Calculated properties

We ran r2SCAN on La2SnO5 in Pnma and found that its electron effective mass along b is 0.39 mₑ, its electron effective mass along [001] is 0.53 mₑ and its electron m* (∥ a) is 0.62 mₑ.
When monoclinic Hf2Mn3Si4 in #14 is calculated with r2SCAN, the calculated VBM–CBM gap is 0.00 eV.
When Ta2GaB in P63/mmc is calculated with r2SCAN, the imaginary dielectric function ε_2 (interband only) at 3 eV is 16 and the imaginary dielectric function ε_2 (interband only) at 5 eV is 11.
When orthorhombic Y2Ir5B4 in #69 is calculated with r2SCAN, the density of states at the Fermi level with spin-orbit coupling is 0.29 per eV per atom and the binding energy per atom relative to free atoms (SOC included) is 6.71 eV/atom.
We ran r2SCAN on orthorhombic Mo5MnRh6 in #65 and found that its nearest-neighbour spacing d(Mo–Mo) is 2.68 Å, its nearest-neighbour Mo–Rh distance is 2.70 Å and its nearest-neighbour Mn–Rh distance is 2.72 Å.
When iridium-193 Mössbauer spectra of orthorhombic Ca6Ir2In in #71 is calculated with r2SCAN, the site-averaged isomer shift δ_IS (rel. to Ir metal) is 1.90 mm/s.
We ran r2SCAN on iridium-193 Mössbauer spectra of orthorhombic CuRhIrS4 in #74 and found that its Ir Mössbauer isomer shift with respect to iridium metal is -0.31 mm/s.
When cubic PdCr2S4 in #227 is calculated with r²SCAN + spin-orbit coupling, the magnetization due to electron spin is 0.44 T.